(11-20) Al2PAs surface (space group R3m, no. 160), 6.0 Å thick / PBE / calculated band-gap energy: 0.36 eV
W3MoS4Se4 (space group Cm, no. 8), selenium-site chlorine (site 4 of 4), doped with 25% chlorine / PBE+D3(BJ) / lattice constant a: 25.75 Å / lattice parameter b: 3.191 Å / c: 5.513 Å / mean dopant-site bond length (CN = 3): 2.544 Å / change in cell volume per atom: -1.039 %
(0001) Li3Ga2 surface (space group R-3m, no. 166), 18.4 Å thick / r2SCAN+D3(BJ) / γ_surf: 2.21 J m⁻²
Ba2LaPO6 (space group Fm-3m, no. 225) / PBEsol / mean electronic dielectric constant ε∞: 4.596 / orientationally averaged refractive index in the long-wavelength limit: 2.144 / refractive index difference ne − no: 0.000
In2PSb (space group R3m) / PBE+D3 (remark: doubtful) / density of states within about 0.2 eV of the Fermi energy: 0.045 states/eV per atom
SbAsI6 (space group R3, no. 146) / r2SCAN+D3(BJ) / lattice constant a: 7.319 Å / c: 20.48 Å / density ρ: 5.023 g/cm^3 / average nearest-neighbour interatomic distance: 2.858 Å / average layer-to-layer distance: 6.828 Å
GeSi2N4 (space group R3m), C substituting for N (site 4 of 4), 1 in 16 / PBE / calculated widest DOS gap near the Fermi level EF: 1.677 eV / calculated occupied-unoccupied gap: 0.000 eV
FeAlF5 (space group Immm) / PBEsol / largest local spin magnetic moment μ_spin: 3.563 Bohr magnetons